Calculated properties

Calculations on titanium vanadium oxide (Ti3VO8) in C2/m with DFT-PBEsol yield a shortest distance from Ti to its first shell of neighbours of 1.930 Å and a longest distance from Ti to its first shell of neighbours of 1.983 Å.
Calculations on titanium ruthenium oxide (TiRuO4) in P21/c with DFT-PBEsol yield a shortest distance from Ti to its first shell of neighbours of 1.966 Å and a longest distance from Ti to its first shell of neighbours of 2.042 Å.
Calculations on ordered Zr0.5Ti0.5Cu in Cm with DFT-PBEsol yield a shortest distance from Ti to its first shell of neighbours of 2.565 Å and a longest distance from Ti to its first shell of neighbours of 3.190 Å.
With DFT-r2SCAN, we obtain for hafnium zirconium titanium oxide (HfZr2TiO8) in Cm a shortest distance from Ti to its first shell of neighbours of 1.924 Å and a longest distance from Ti to its first shell of neighbours of 2.017 Å.
Calculations on barium calcium titanium oxide (BaCaTi2O6) in Pm with DFT-PBEsol yield a shortest distance from Ti to its first shell of neighbours of 1.855 Å and a longest distance from Ti to its first shell of neighbours of 2.111 Å.
With DFT-PBEsol, we obtain for ordered Hf0.4Ti0.6N in C2/m a shortest distance from Ti to its first shell of neighbours of 2.109 Å and a longest distance from Ti to its first shell of neighbours of 2.201 Å.
Calculations on TiNbMo2 intermetallic in C2/m with DFT-PBE yield a shortest distance from Ti to its first shell of neighbours of 2.724 Å and a longest distance from Ti to its first shell of neighbours of 3.207 Å.
With r2SCAN+D3(BJ), we obtain for titanium(III) oxide chloride in Pmmn (+3% biaxial strain in (001), no Poisson relaxation) (remark: doubtful) a shortest distance from Ti to its first shell of neighbours of 2.027 Å.
With DFT-PBEsol, we obtain for titanium(IV) oxide(B) a shortest distance from Ti to its first shell of neighbours of 1.766 Å and a longest distance from Ti to its first shell of neighbours of 2.120 Å.
With DFT-r2SCAN, we obtain for chromium titanium vanadium carbide (CrTi2VC4) in C2/m a shortest distance from Ti to its first shell of neighbours of 2.135 Å and a longest distance from Ti to its first shell of neighbours of 2.137 Å.
Calculations on TiSi2O6 in C2 with DFT-PBEsol yield a shortest distance from Ti to its first shell of neighbours of 1.805 Å and a longest distance from Ti to its first shell of neighbours of 1.809 Å.
With DFT-PBEsol, we obtain for HfTi3Si2Ge2 in Pm a shortest distance from Ti to its first shell of neighbours of 2.550 Å and a longest distance from Ti to its first shell of neighbours of 2.923 Å.
With DFT-PBEsol, we obtain for hafnium titanium iridium silicide (HfTi2IrSi4) in Pm a shortest distance from Ti to its first shell of neighbours of 2.507 Å and a longest distance from Ti to its first shell of neighbours of 2.772 Å.
With DFT-PBE, we obtain for zirconium titanium tin sulfide (Zr2TiSnS8) in C2/m a shortest distance from Ti to its first shell of neighbours of 2.460 Å and a longest distance from Ti to its first shell of neighbours of 2.471 Å.